{"compound": "BaAu3Bi3 intermetallic", "space_group": "No. 176", "system": "(10-10) slab", "method": "DFT (r2SCAN)", "work function Φ [eV]": 4.21}
{"compound": "WNi3 intermetallic", "space_group": "No. 59", "system": "(011) slab, spin-unpolarized", "method": "r2SCAN+rVV10", "work function Φ [eV]": 5.14}